Calculated properties

a free-standing (010) film of 6 cation layers cut from polar orthorhombic (Pca21) Hf0.5Zr0.5O2 (polar axis c, Hf and Zr in alternate planes, with 2 × (O replaced by 2 F) on each face per 27 Å² cell) was studied in r²SCAN+rVV10 (remark: not checked against measurements; it may have no barrier to the lower form; only metastable), where its surface stress along the cell's 5.06 Å edge (positive if tensile) equals 0.96 N/m, its surface stress perpendicular to the cell's 5.06 Å edge (positive if tensile) equals 2.01 N/m and its magnitude of the shear surface stress along the cell's 5.06 Å edge equals 0.02 N/m.